Q: What does HSE06 hybrid DFT give for Ti16Ge8O47Te in P1?
A: The computed band gap is 3.3 eV.